Computed values

When the Al(CH3)2Cl adsorbate on the CoAl(110) slab with mixed Al–Co termination and a pre-existing adlayer of 3.3 PF3 units per nm² (lateral cell area: 0.91 nm²) is calculated with rev-vdW-DF2 (remark: an adsorbate has partly split), the shortest bond from adsorbate Al to surface Co is 2.32 Å, the shortest bond from adsorbate Al to surface Al is 2.97 Å, the shortest bond from adsorbate Cl to surface Co is 2.40 Å, the shortest bond from adsorbate Cl to surface Al is 2.58 Å, the longest Al-C bond length within the adsorbate is 2.02 Å and the Al-Cl bond length within the adsorbate is 2.79 Å.